First-principles data

- CaFeNiSi2 (I-4m2, no. 119), -2% (001) biaxial strain: PBEsol volume 14.4 Å³ per atom
- LiMgPtSb (F-43m, no. 216): MACE-MPA-0 (machine-learned potential) shear modulus (VRH average) 23.11 GPa, VRH Young's modulus 63.20 GPa, C11 90.70 GPa, C12 73.68 GPa, C44 43.89 GPa, VRH Poisson's ratio 0.367
- YHfTaO6 (P-31c): SOGGA11 frequency of the lowest Γ-point optical mode (negative values denote imaginary frequencies) 66.60 1/cm
- Sc3RhNi2Ge3 (Amm2, no. 38): r²SCAN DOS near E_F (about ±0.2 eV) 0.461 states/eV per atom
- SrMoFeP2 (I-4m2, no. 119), two-up, one-down spin sequence: HISS DOS near E_F (about ±0.4 eV) 0.233 states/eV per atom, spin polarisation near the Fermi level 4.55 %, largest local spin magnetic moment μ_spin 2.837 μ_B
- MgCdHg2Se4 (I-42m), +3% biaxial strain in the (110) plane: r²SCAN computed E_g 0.39 eV
- Sr5Ca (P4/mmm): r2SCAN-L E_f 0.02 eV per atom
- TaPd7 (I4/mmm, no. 139), -1.5% (110) biaxial strain: SevenNet-0 (machine-learned potential) E_strain 4.778 meV per atom, average in-plane stress (tensile positive) -3.275 GPa
- cementite-type Cr3C: PET-OMat-S (machine-learned potential) volume 9.7 Å³ per atom
- Y5SiSe4 (I4/m, no. 87): PBEsol frequency of the lowest Γ-point optical mode (negative values denote imaginary frequencies) 81.55 1/cm
- RbAgSiCl6 (P312, no. 149): r²SCAN compression modulus 17 GPa
- Br (bromine) (C2/m, no. 12), under 6 GPa pressure: HSE06+D3(BJ) computed lowest direct band-gap energy E_dir 0.794 eV
- Ca3WO6 (tricalcium tungstate) (P21/c, no. 14): r²SCAN conduction-band effective mass 1.17 mₑ
- Nb2Se3 (P21/m, no. 11), +3.6% (100) biaxial strain: r²SCAN DOS near E_F (about ±0.2 eV) 0.507 states/eV per atom, E_strain 22.80 meV per atom, average in-plane stress (tensile positive) 4.481 GPa
- Ti3Nb2C4 (C2/m, no. 12): PBEsol volume 11.4 Å³ per atom
- Sr2CaMgCu4P4 (C2/m, no. 12): PET-OMat-S (machine-learned potential) E_f -0.73 eV per atom
- La4PtSe3 (Cmmm, no. 65), ε_[010] = -0.5%, uniaxial: r²SCAN volume 28.6 Å³ per atom
- FrKAlAgCl6 (F-43m, no. 216): HSE06+BSE binding energy of the first direct exciton 0.915 eV, reflectance at 589 nm 9.451 %, refractive index at a wavelength of 589 nm 1.888
- N (nitrogen) (Immm, no. 71), under 1.5 GPa pressure: rev-vdW-DF2 volume 16.7 Å³ per atom
- Ta2Nb7 (C2/m, no. 12), under 2 GPa pressure: HSE06 DOS near E_F (about ±0.2 eV) 1.120 states/eV per atom
- Pd12CuSn3 (P4/mmm): r²SCAN computed E_g 0.00 eV
- Cr8Ru (I4/mmm, no. 139), -1.5% (001) biaxial strain: r²SCAN computed E_g 0.00 eV
- YIr2In (P63/mmc, no. 194): HSE06 (remark: doubtful: it includes the strain energy of another functional's geometry) E_f -0.53 eV per atom
- PdAu5 (C2/m, no. 12): r²SCAN volume 17.1 Å³ per atom